Computed values

- MoW₃S₈ (Pmm2, no. 25), Br atom occupying a S lattice site (site 2 of 4), 1 out of 16: r2SCAN+rVV10 (remark: doubtful: it includes the strain energy of another functional's geometry) energy of substitution 1.99 eV
- SnWTe4 (P-6m2), In substituting for Sn, 1 in 4: optB88-vdW (remark: doubtful: it includes the strain energy of another functional's geometry) energy of substitution -0.18 eV
- SnGe3Si8 (P3m1), Sb substituting for Si (site 5 of 8), 1 in 24: DFT-PBE (remark: doubtful: it includes the strain energy of another functional's geometry) energy of substitution 0.82 eV
- stishovite (SiO2) (P42/mnm), N substituting for O, 1 in 16: DFT (LDA) (remark: doubtful: it includes the strain energy of another functional's geometry) energy of substitution 4.90 eV
- Si2GeC (P63mc), As substituting for C, 1 in 8: DFT-r2SCAN energy of substitution -0.47 eV
- Zn₂MgTe₃ (Imm2, no. 44), Al atom occupying a Zn lattice site, 1 out of 10: DFT-PBEsol (remark: doubtful) energy of substitution 1.08 eV
- AlPdY (P31m, no. 157), Zn atom occupying a Pd lattice site (9-fold site), 1 out of 9: AM05 (remark: doubtful: it includes the strain energy of another functional's geometry) energy of substitution 1.08 eV
- GeSiO₄ (I4₁md, no. 109), In atom occupying a Ge lattice site, 1 out of 6: MACE-MPA-0+D3(BJ) (machine-learned potential) energy of substitution 2.87 eV
- SiGe (P3m1, no. 156), Sb atom occupying a Si lattice site (site 3 of 6), 1 out of 18: DFT (LDA) energy of substitution 0.93 eV
- InCu₂LaO₄ (P-1, no. 2), Hg atom occupying an In lattice site, 1 out of 4: DFT-PBE (remark: doubtful: it relaxed to a cell whose proportions differ from the given one's by over 8%) energy of substitution 2.85 eV
- Ag3In2Sn (P4/mmm), Hg substituting for In, 1 in 8: DFT-PBEsol (remark: doubtful) energy of substitution -0.07 eV
- ThCr2Si2-type Ir₂YSi₂, Sn atom occupying a Si lattice site, 1 out of 10: DFT-PBE (remark: doubtful: it includes the strain energy of another functional's geometry) energy of substitution 2.28 eV
- In₃Te₄ (R-3m, no. 166), Se atom occupying a Te lattice site (3-fold site), 1 out of 16: rVV10 energy of substitution -0.30 eV
- matlockite-type BaFI (P4/nmm, no. 129), Te atom occupying an I lattice site, 1 out of 8: revPBE (remark: doubtful: it includes the strain energy of another functional's geometry) energy of substitution 2.52 eV
- PtPdGe (P1, no. 1), Bi atom occupying a Ge lattice site (site 1 of 3), 1 out of 9: PET-OMAD-S (machine-learned potential) energy of substitution 1.52 eV
- SnHfS₄ (P3m1, no. 156), In atom occupying a Hf lattice site, 1 out of 4: PET-MAD-S 1.6+D3(BJ) (machine-learned potential) energy of substitution 4.62 eV
- TiAl₂MgO₆ (P-3m1, no. 164), Li atom occupying a Mg lattice site, 1 out of 4: DFT-PBEsol energy of substitution 4.04 eV
- Co₃Ti₃Ge₂Si (P3, no. 143), Pb atom occupying a Ge lattice site (next to 6 Co and 3 Ti), 1 out of 6: PET-OMAD-S (machine-learned potential) energy of substitution 2.40 eV
- Pt₂MoSi₃ (Pmc2₁, no. 26), Zn atom occupying a Si lattice site (next to 1 Mo, 5 Pt and 2 Si), 1 out of 12: PET-OMat-S (machine-learned potential) energy of substitution 0.69 eV
- 4Hb-TaSe2 (P63/mmc), Bi substituting for Se (site 1 of 2), 1 in 24: PBE+D3(BJ) energy of substitution 1.70 eV
- GaInAsSb (R3m, no. 160), Be atom occupying a Ga lattice site, 1 out of 7: PET-MAD-S 1.6 (machine-learned potential) energy of substitution 0.58 eV
- SnGe3Si2N8 (Pm), Sb substituting for Si (site 1 of 2), 1 in 4: DFT-PBE (remark: doubtful: it includes the strain energy of another functional's geometry) energy of substitution 5.14 eV
- Nb₄CN₃ (Cmm2, no. 35), Se atom occupying a C lattice site, 1 out of 4: PET-OMat-S (machine-learned potential) energy of substitution 2.45 eV
- E-phase NiTiSi, Sn atom occupying a Si lattice site, 1 out of 8: MACE-MPA-0 (machine-learned potential) energy of substitution 1.83 eV